DFT results

DFT-r2SCAN gives PbHg₂SSe₂ (P3m1) a formation energy of -0.29 eV per atom.